Simulation summary

According to finite-field PBEsol, those unreacted O-H bonds that were held in place (4 per cell) around the step OH* + MeSO3H → O3SMe* + H2O on hydroxylated monoclinic HfO2(-111) with terminal and bridging OH densities of 2.3 and 2.3 nm⁻² respectively (cell area 1.3 nm²) (remark: not checked against measurements; the product may have lower forms; each bond is taken as a local mode) has a summed infrared intensity of their stretches (after the step, field normal to the surface) of 79 km/mol.
At the finite-field PBEsol level, those unreacted O-H bonds that were held in place (4 per cell) around the step O-HfCl3* + NH3 → O-HfCl2(NH2)* + HCl (earlier: HfCl4 binds at O-H and loses Cl as HCl) on low-cristobalite SiO2(101) (single-silanol coverage: 4.9 nm⁻²) (cell area 1.6 nm²) (remark: not checked against measurements; another conformer than in r2SCAN+rVV10; each bond is taken as a local mode) shows a summed infrared intensity of their stretches (before the step, field normal to the surface) of 161 km/mol.